DFT results

Within mBEEF, the (11-20) surface of CdZn2STe2 (space group P3m1) (4.2 Å film) is found to have an electron affinity χ of 3.33 eV. The (11-20) surface of KICl2 (space group P63/mmc) (7.5 Å film) was studied in DFT-LDA, where its electron affinity χ equals 3.76 eV. Within r2SCAN+D3(BJ), a nanosheet of α-tin monoxide (layer count 2) is found to have an electron affinity χ of 3.46 eV. In experiments on SnO (P4/nmm), the electron affinity is 3.8 eV (printed film about 4 nm thick, UPS). a tetragonal WSi2C3(100) slab (space group No. 119) (6.2 Å thick film) was studied in HSE06 hybrid DFT, where its electron affinity χ equals 4.97 eV. Within r2SCAN+D3(BJ), a sheet of HfPt2S6 (space group R-3) (3 layers) is found to have an electron affinity χ of 4.78 eV. Within r2SCAN meta-GGA, a monoclinic Pb4SnSSe4(100) slab (space group No. 12) (12.3 Å thick film) is found to have an electron affinity χ of 3.76 eV. A nanosheet of monoclinic NbS2Br2 (space group No. 12) (1-layer-thick film) was studied in HSE06+D3, where its electron affinity χ equals 3.60 eV. a gadolinium aluminate perovskite(100) slab (space group No. 62) (10.6 Å thick film) was studied in HSE12s, where its electron affinity χ equals 2.39 eV. Within PBEsol+D3(BJ), an orthorhombic SrMgSn(001) slab (space group No. 62) (17.5 Å thick film) is found to have an electron affinity χ of 1.62 eV. Within r2SCAN meta-GGA, the (001) surface of rock-salt SrS (space group Fm-3m) (14.9 Å film) is found to have an electron affinity χ of 1.83 eV. a tetragonal Mg2Zn3S4Se(100) slab (space group No. 119) (5.8 Å thick film) was studied in r2SCAN meta-GGA, where its electron affinity χ equals 3.22 eV. Within optB86b-vdW, the (11-20) surface of FrLuSe2 (space group R-3m) (10.3 Å film) is found to have an electron affinity χ of 2.44 eV.